DFT results

the study of a defect (r2SCAN+rVV10, against HSE06's band edges) predicts that the H interstitial (H_{i}) in hexagonal CdTe (P6_222) has a ΔE_form(H_i, q = +1) at the VBM of 0.94 eV and a defect formation energy E_f (E_F at midgap, most favorable chemical potentials) of 1.40 eV. HSE06 hybrid DFT gives Zn8SbP7Se8S16 (Cm) a calculated band gap of 2.15 eV.